Crystal, Symmetry, Method, Result
Ca₂YNpN₄, "P2/m, no. 10", r²SCAN, site moments (Np) 1.89 μB
Ta₂VMo, "Fm-3m, no. 225", r²SCAN, energy of formation -0.1 eV per atom